Simulation summary

With r2SCAN, we obtain for Sn on Si's site near the interface of SiO2 on Si0.75Ge0.25(001) strained to Si (z = 1.1 Å into a-SiO2 (z = 0 at interface 1), bonding neighbors: 4 O) (remark: one site in one model; shallow levels aren't counted) a stable charge across the gap of Si0.75Ge0.25 of 0.00 e.